{"compound": "Cr on InAlP2(001)", "method": "r²SCAN with HSE06 band edges", "remark": "this method failed a lab check: a barrier's change between two contacts on one III–V crystal; this method failed a lab check: a barrier's change between two nitrides or other such compounds on Si or Ge", "n-type barrier height [eV]": 0.965, "p-type barrier height [eV]": 1.27}
{"compound": "PtCoO2(0001) [R-3m]/Ge2Sb2Te5(0001) [P-3m1]", "method": "r²SCAN+rVV10 with HSE06 band edges", "remark": "this method failed a lab check: a barrier's change between two metals on one substrate", "n-type barrier height [eV]": 0.0135, "p-type barrier height [eV]": 0.319}
{"compound": "TiRe(111) [Pm-3m]/BaMg2As2(0001) [P-3m1]", "method": "r²SCAN+rVV10 with HSE06 band edges", "remark": "this method failed a lab check: a barrier's change between two metals on one substrate", "n-type barrier height [eV]": 0.274, "p-type barrier height [eV]": 1.30}
{"compound": "Na(100) [Im-3m]/AgGaS2(101) [I-42d]", "method": "r²SCAN+rVV10 with HSE06 band edges", "remark": "this method failed a lab check: a barrier's change between two metals on one substrate", "n-type barrier height [eV]": -0.00102, "p-type barrier height [eV]": 2.27}
{"compound": "NbP(001) [I41md]/AlInP2(100) [P-4m2] [zincblende (110)]", "method": "r²SCAN+rVV10 with HSE06 band edges", "remark": "this method failed a lab check: a barrier's change between two metals on one substrate", "n-type barrier height [eV]": 1.14, "p-type barrier height [eV]": 1.05}
{"compound": "SiGe(110) with a Lu overlayer", "method": "r²SCAN with HSE06 band edges", "n-type barrier height [eV]": 0.479, "p-type barrier height [eV]": 0.555}
{"compound": "Fm-3m CoSi2(111) on Pm-3m TlBr(110)", "method": "r²SCAN+rVV10 with HSE06 band edges", "remark": "this method failed a lab check: a barrier's change between two metals on one substrate", "n-type barrier height [eV]": 0.724, "p-type barrier height [eV]": 1.13}
{"compound": "Ti(0001) [P63/mmc]/AlP(111)A [F-43m]", "method": "r²SCAN+rVV10 with HSE06 band edges", "remark": "this method failed a lab check: a barrier's change between two metals on one substrate", "n-type barrier height [eV]": 0.528, "p-type barrier height [eV]": 1.74}
{"compound": "Si(100) with a NiSi2 overlayer", "method": "r²SCAN with HSE06 band edges", "n-type barrier height [eV]": 0.265, "p-type barrier height [eV]": 0.854, "expt.": "NiSi2 on Si: Schottky barrier for electrons = 0.65 eV (single crystal, film, (111) face, n-type Si, type A epitaxial NiSi2 (same orientation as substrate)), Schottky barrier for holes = 0.43 eV (p-type Si)"}
{"compound": "Sn(110) [I41/amd]/Cu2CdSiSe4(010) [Pmn21]", "method": "r²SCAN+rVV10 with HSE06 band edges", "remark": "this method failed a lab check: a barrier's change between two metals on one substrate", "n-type barrier height [eV]": 0.414, "p-type barrier height [eV]": 1.16}
{"compound": "V3B4(001) [Immm]/CdS(100) [F-43m]", "method": "r²SCAN+rVV10 with HSE06 band edges", "remark": "this method failed a lab check: a barrier's change between two metals on one substrate", "n-type barrier height [eV]": 0.415, "p-type barrier height [eV]": 1.69}
{"compound": "Fm-3m Cu(111) on Fm-3m SrSe(100)", "method": "r²SCAN+rVV10 with HSE06 band edges", "remark": "this method failed a lab check: a barrier's change between two metals on one substrate", "n-type barrier height [eV]": 0.929, "p-type barrier height [eV]": 2.01}